Crystal, Case, Theory, Remark, "ΔE_B(O 1s, initial state) with respect to the pristine-film O average [eV]", Initial-state O 1s core-level binding energy shift relative to the same atom in the defect-free structure [eV]
amorphous InGaZnO4 generated with a cooling rate of 270 K/ps, "O atom (bonded to 1 In and 2 Ga; 3.12 Å from the defect) at interstitial H (charge +1; as a hydroxyl; nearest metals Zn at 2.3 Å, Zn at 2.4 Å, Ga at 2.5 Å, Ga at 2.8 Å and In at 3.2 Å)", DFT-r2SCAN, "not checked against measurements; a learned potential made the glass; without the cell's charged background, about 0.2 eV higher per unit of positive charge; with the core hole its sign may differ", 0.48, 0.13